amorphous Al2O3 with 7.2 OH per nm², reaction O-[C3H9Si]* + InCp → O-In* + [C3H9Si]C5H5 (InCp = (cyclopentadienyl)indium) at a full inhibitor layer of (dimethylamino)trimethylsilane (bound by SiMe3(NMe2) + H* → SiC3H9* + C2H7N; 2.7 per nm²), 1.11 nm² cell, gas at 10 Pa | transition-state theory on HSE06-D3(BJ)//r2SCAN+rVV10 (remark: not checked against measurements; an unconfirmed saddle; one patch of a glass that a learned potential made; the slab has a lower form; with estimated vibrations) | log10 of the rate constant of the reaction from the adsorbed state in s⁻¹ (250 °C): -11.6
H/Si0.5Ge0.5(100)-(2×1) (two H per dimer, one on each atom), reaction Si-H* + Hf(NMe2)4 → Si-NMe2* + HfH(NMe2)3 (Hf(NMe2)4 = tetrakis(dimethylamido)hafnium), 1.22 nm² cell | rev-vdW-DF2//r2SCAN+rVV10 (remark: not checked against measurements; one random arrangement of the alloy) | reaction energy (from the separated reactants to the adsorbed products): -0.07 eV | desorption energy of the gaseous product: 0.44 eV
amorphous Si3N4 surface with 4.3 NH2 nm⁻² and 4.3 NH nm⁻², bis(1-dimethylamino-2-propoxo)nickel adsorbed, 2.33 nm² cell, gas at 10 Pa | transition-state theory on HSE06-D3(BJ)//r2SCAN+rVV10 (remark: not checked against measurements; a lower, reacted state exists; one patch of a glass that a learned potential made; the slab has a lower form) | log10 of the equilibrium fractional coverage by the intact molecule, ignoring reactions (250 °C): -3.1
pristine Cu(110), reaction [C6H6N]* + HfCl4 → Cl* + [C6H6N]HfCl3* at a full inhibitor layer of aniline (bound by aniline → C6H6N* + ½ H2; 3.7 per nm²), 1.08 nm² cell, gas at 10 Pa | transition-state theory on optB88-vdW//r2SCAN+rVV10 (remark: not checked against measurements; the top may be a constrained point on the way into the layer; with estimated vibrations) | log10 of the rate constant of the reaction from the adsorbed state in s⁻¹ (250 °C): 6.0
TiN(111), with a full layer of O in the places of the next N, and H on one O in three, carrying the product of O-H* + Ru(dmbd)(CO)3 → O-Ru(CO)3(dmbd·H)*, reaction Ru(CO)3(dmbd·H)* + H2 → RuH(CO)3(dmbd·H)* + H* (with that H on an atom that held the fragment), 0.93 nm² cell, gas at 10 Pa | transition-state theory on r2SCAN+rVV10 (remark: not checked against measurements; includes a rearrangement of the surface; the product can fall back, so it assumes a further step that takes 1 s; with estimated vibrations) | log10 of the net rate per site in s⁻¹, ignoring competing reactions (150 °C): -6.2 | log10 of the net rate per site in s⁻¹, ignoring competing reactions (250 °C): -7.0 | log10 of the net rate per site in s⁻¹, ignoring competing reactions (350 °C): -7.6 | log10 of the net rate per site in s⁻¹, ignoring competing reactions (450 °C): -8.0
(0001) surface of ruthenium with all fcc hollow sites occupied by hydrogen atoms, reaction Ru(tmm)(CO)3 → Ru(CO)3* + tmm* (Ru(tmm)(CO)3 = tricarbonyl(trimethylenemethane)ruthenium), 1.01 nm² cell | r2SCAN+rVV10 (remark: this method missed its lab check on barriers; the saddle may be that of another motion) | activation barrier (from the adsorbed state): 1.60 eV | transition-state energy (relative to the separated reactants): 1.07 eV
hydroxylated monoclinic ZrO2(-111), with 4.5 bridging OH per nm², carrying the product of O-H* + Mo(NMe2)4 → O-Mo(NMe2)3* + HNMe2, reaction Mo(NMe2)3* + H2 → MoH(NMe2)2* + HNMe2 (with further changes of bonds), 1.33 nm² cell | r2SCAN+rVV10 (remark: the precursor's own reaction is doubtful) | Bader charge of the reacting Zr atom at the transition state: 2.66 e | Bader charge of the reacting Mo atom at the transition state: 1.91 e | Bader charge of the reacting N atom at the transition state: -1.15 e
OH-terminated amorphous Ta2O5 (4.7 OH nm⁻²), reaction C2H5O* + H2 → EtOH + H* at a full inhibitor layer of ethanol (bound by EtOH + OH* → C2H5O* + H2O; 4.7 per nm²), 1.27 nm² cell, gas at 10 Pa | transition-state theory on HSE06-D3(BJ)//r2SCAN+rVV10 (remark: r2SCAN+rVV10 missed its lab check on layers' densities and losses; a higher saddle may lie on the way; an unconfirmed saddle; one patch of a glass that a learned potential made; the slab has a lower form; with estimated vibrations) | Arrhenius activation energy of the reaction from the adsorbed state (250 °C): 1.19 eV | log10 of the rate constant of the reaction from the adsorbed state in s⁻¹ (250 °C): 0.3 | log10 of the reaction probability per collision (250 °C): -15.4
OH-terminated amorphous SiO2 (4.1 OH nm⁻²), dicarbonyl(cyclopentadienyl)cobalt adsorbed on a full inhibitor layer of bis(dimethylamino)dimethylsilane (bound by SiMe2(NMe2)2 + H* → SiC4H12N* + C2H7N; 2.1 per nm²), 1.45 nm² cell, gas at 10 Pa | transition-state theory on optB88-vdW//r2SCAN+rVV10 (remark: not checked against measurements; one patch of a glass that a learned potential made; the slab has a lower form; with estimated vibrations) | log10 of the equilibrium fractional coverage by the intact molecule, ignoring reactions (250 °C): -5.9
hydroxylated h-La2O3(0001) with 10.0 OH nm⁻², reaction [C6H6N]* + MoO2Cl2 → Cl* + [C6H6N]MoO2Cl at a full inhibitor layer of aniline (bound by aniline + OH* → C6H6N* + H2O; 3.3 per nm²), less one molecule per cell,, 1.20 nm² cell | rev-vdW-DF2//r2SCAN+rVV10 (remark: not checked against measurements; from a constrained structure, not a true saddle; the products lie above the transition state; the slab has a lower form; the surface has many forms, and lower ones may exist) | transition-state energy (relative to the separated reactants): -1.13 eV
amorphous HfO2 with 6.7 OH per nm², reaction Hf(NO3)4 → Hf(NO3)3* + NO3* at a full inhibitor layer of acetic acid (bound by AcOH + OH* → C2H3O2* + H2O; 6.7 per nm²), 1.19 nm² cell, gas at 10 Pa | transition-state theory on optB88-vdW//r2SCAN+rVV10 (remark: not checked against measurements; a higher saddle may lie on the way; a surface atom is drawn up, over an unknown barrier; no saddle was found; one patch of a glass that a learned potential made; the product can fall back, so it assumes a further step that takes 1 s; the products lie above the transition state; with estimated vibrations) | log10 of the net rate per site in s⁻¹, ignoring competing reactions (150 °C): -25.3 | log10 of the net rate per site in s⁻¹, ignoring competing reactions (250 °C): -20.6 | log10 of the net rate per site in s⁻¹, ignoring competing reactions (350 °C): -19.4
pristine TiC(100), reaction RuO4 → RuO3* + O*, 1.21 nm² cell | r2SCAN+rVV10 (remark: a structure isn't fully relaxed) | Ru-O distance at the transition state (a bond that the reaction breaks): 2.07 Å | lower bound on the transition state's imaginary frequency: 467 cm-1 | zero-point correction to the transition-state energy (relative to the separated reactants): -0.01 eV
amorphous MoO3 with 4.1 OH per nm² (a model of molybdenum's native oxide), carrying the product of O-H* + MoCl5 → O-MoCl4* + HCl (with that O pulled off the surface), reaction MoOCl4* + H2 → MoHOCl3* + HCl, 1.46 nm² cell | HSE06-D3(BJ)//r2SCAN+rVV10 (remark: not checked against measurements; an approximate top, which may be no true saddle; one patch of a glass that a learned potential made; the precursor's own reaction is doubtful) | transition-state energy (relative to the separated reactants): 1.29 eV
H-terminated Si(110) (one H per top-layer Si atom), reaction MoCl5 → MoCl4* + Cl* (opening one of the surface's Si-Si bonds), 1.25 nm² cell | HSE06-D3(BJ)//r2SCAN+rVV10 (remark: not checked against measurements; other bonds change too) | reaction energy (from the separated reactants to the adsorbed products): -0.30 eV
surface product of (t-BuN)2Mo(NMe2)2 + O-H* → O-Mo(N-t-Bu)2(NMe2)* + NHMe2 on a-TiO2 with 4.1 OH sites per square nanometer, H2 adsorbed, 1.46 nm² cell, gas at 10 Pa | transition-state theory on r2SCAN+rVV10 (remark: not checked against measurements; one patch of a glass that a learned potential made; the precursor's own reaction is doubtful) | log10 of the equilibrium fractional coverage by the intact molecule, ignoring reactions (250 °C): -8.1
wurtzite CoO(0001) with 5.7 bridging OH per nm² (a model of native cobalt oxide), reaction O-H* + MoO2Cl2 → O-MoO2Cl* + HCl at a full inhibitor layer of 3-hexyne (bound by hexyne + H* → C6H11*; 2.8 per nm²), less one molecule per cell,, 1.40 nm² cell | rev-vdW-DF2//r2SCAN+rVV10 (remark: not checked against measurements; this method nearly closes the oxide's gap) | transition-state energy (relative to the separated reactants): -1.35 eV | activation barrier (from the adsorbed state): 0.63 eV | shift of the transition-state energy by the inhibitor (inhibited less uninhibited surface, each at its best site): -0.09 eV
amorphous WO3 slab with a surface OH density of 4.1 per nm², modeling the native oxide on tungsten, reaction O-H* + HfCl4 → O-HfCl3* + HCl at a full inhibitor layer of butylphosphonic acid (bound by BuPO3H2 + OH* → PC4H10O3* + H2O; 1.4 per nm²), 1.46 nm² cell, gas at 10 Pa | transition-state theory on HSE06-D3(BJ)//r2SCAN+rVV10 (remark: not checked against measurements; one patch of a glass that a learned potential made; with estimated vibrations) | log10 of the net rate per site in s⁻¹, ignoring competing reactions (150 °C): 3.8 | log10 of the net rate per site in s⁻¹, ignoring competing reactions (250 °C): 3.9 | log10 of the net rate per site in s⁻¹, ignoring competing reactions (350 °C): 3.4
bare cubic TaN(100), distorted, reaction Ru(C6H6)(chd) → C12H13Ru* + H* (by C-H scission, on the surface's metal atoms; Ru(C6H6)(chd) = (benzene)(1,3-cyclohexadiene)ruthenium), 1.54 nm² cell | RPBE//r2SCAN+rVV10 (remark: r2SCAN+rVV10 missed its lab check on barriers; a higher saddle may lie on the way; a lower path may exist; a structure isn't fully relaxed; its electronic state is in doubt; the ideal slab's distortion is peculiar to this cell) | transition-state energy (relative to the separated reactants): 1.06 eV
pristine Mo(110), reaction [C5H7O2]* + MoF6 → F* + [C5H7O2]MoF5* at a full inhibitor layer of acetylacetone (enol) (bound by Hacac → C5H7O2* + ½ H2; 3.3 per nm²), 1.54 nm² cell | r2SCAN+rVV10 | reacting Mo-O distance at the transition state: 2.18 Å | reacting Mo-F distance at the transition state (shorter of two): 2.22 Å | reacting Mo-F distance at the transition state (longer of two): 2.48 Å
hydroxyl-covered wurtzite ZnO(0001) (bridging OH coverage 5.6 nm⁻²), reaction O-[C3H9Si]* + Hf(NMe2)4 → O-Hf(NMe2)3* + [C3H9Si]NMe2 (Hf(NMe2)4 = tetrakis(dimethylamido)hafnium) at a full inhibitor layer of (dimethylamino)trimethylsilane (bound by SiMe3(NMe2) + H* → SiC3H9* + C2H7N; 2.8 per nm²), 1.44 nm² cell, gas at 10 Pa | transition-state theory on rev-vdW-DF2//r2SCAN+rVV10 (remark: not checked against measurements; a higher saddle may lie on the way; from a constrained structure, not a true saddle; the polar slab has an unscreened field; the separated products may be too high; with estimated vibrations) | log10 of the net rate per site in s⁻¹, ignoring competing reactions (150 °C): -41.7 | log10 of the net rate per site in s⁻¹, ignoring competing reactions (250 °C): -35.2 | log10 of the net rate per site in s⁻¹, ignoring competing reactions (350 °C): -30.8
Cu2O(100) with 5.6 bridging OH per nm² (a model of copper's native oxide), carrying the product of Ru(C6H6)(chd) → C12H13Ru* + H* (by C-H scission, and then H2O leaves to the gas, taking the surface's OH with it), reaction Ru(chd)(C6H5)* + H2 → RuH(C6H5)(chd·H)*, 1.43 nm² cell, gas at 10 Pa | transition-state theory on optB88-vdW//r2SCAN+rVV10 (remark: not checked against measurements; a barrierless path may exist; a lower path may exist; the precursor's own reaction is doubtful; the product can fall back, so it assumes a further step that takes 1 s; with estimated vibrations) | log10 of the net rate per site in s⁻¹, ignoring competing reactions (150 °C): -14.2 | log10 of the net rate per site in s⁻¹, ignoring competing reactions (250 °C): -10.7 | log10 of the net rate per site in s⁻¹, ignoring competing reactions (350 °C): -8.7 | log10 of the net rate per site in s⁻¹, ignoring competing reactions (450 °C): -8.6
OH-terminated amorphous InGaZnO4 (6.9 OH nm⁻²), reaction O-H* + Ru(EtCp)2 → O-Ru(EtCp)* + EtCpH (Ru(EtCp)2 = bis(ethylcyclopentadienyl)ruthenium) at a full inhibitor layer of aniline (bound by aniline + OH* → C6H6N* + H2O; 4.3 per nm²), less one molecule per cell,, 1.16 nm² cell, gas at 10 Pa | transition-state theory on r2SCAN+rVV10 (remark: not checked against measurements; a spectator ligand has slipped on or left its metal; an upper limit; assumes that the by-product leaves freely; crowded by its periodic images; from a constrained structure, not a true saddle; one patch of a glass that a learned potential made; the final products' energy is unknown; the slab has a lower form; with estimated vibrations) | log10 of the net rate per site in s⁻¹, ignoring competing reactions (150 °C): -33.3 | log10 of the net rate per site in s⁻¹, ignoring competing reactions (250 °C): -27.2 | log10 of the net rate per site in s⁻¹, ignoring competing reactions (350 °C): -23.1
bare W(110), reaction [C6H5N]H* + Ru(EtCp)2 → [C6H5N]Ru(EtCp)* + EtCpH (Ru(EtCp)2 = bis(ethylcyclopentadienyl)ruthenium) at a full inhibitor layer of aniline (bound by aniline → C6H6N* + ½ H2; 2.7 per nm²), 1.48 nm² cell | r2SCAN+rVV10 | reacting H-C distance at the transition state: 1.19 Å | reacting Ru-N distance at the transition state: 2.01 Å | reacting N-H distance at the transition state: 1.63 Å | reacting Ru-C distance at the transition state (shortest of 5): 2.16 Å | reacting Ru-C distance at the transition state (longest of 5): 3.18 Å
Ge(100)-(2×1), with one H on each dimer atom, reaction Ge-H* + MoF6 → Ge-F* + MoHF5, 1.28 nm² cell | rev-vdW-DF2//r2SCAN+rVV10 (remark: r2SCAN+rVV10 missed its lab check on barriers; a higher saddle may lie on the way; the path was followed in a higher electronic state) | transition-state energy (relative to the separated reactants): 0.38 eV